Nb2RuSi2 (P4/mbm) was studied in r2SCAN+rVV10, where its volume equals 15.0 Å³/atom.